Simulation summary

Crystal	Symmetry	Functional	Result
TiSeF₈	P2₁/c	r²SCAN+rVV10	mass per unit volume 3.38 g/cc; E_compound − E_competing phases -8 meV per atom; E_coh 4.22 eV/atom
BiRh3S6	Pc	r²SCAN+rVV10	formation energy -0.56 eV/atom
MgPNS₂	P2₁2₁2₁	r²SCAN+rVV10	calculated lowest direct bandgap 3.54 eV
V₄MnFe₂	P4/mmm	r²SCAN	magnetization M 0.16 μ_B/atom